HfSn2Te2S3Se, sheet by CHGNet 0.3.0 (machine-learned potential) → alloy formation energy referenced to the corresponding HfSn₂S₅Se and HfSn₂Te₅Se sheets 13.36 meV per atom
HfSn2Te4SSe, sheet by CHGNet 0.3.0 (machine-learned potential) → alloy formation energy referenced to the corresponding HfSn₂S₅Se and HfSn₂Te₅Se sheets 24.76 meV per atom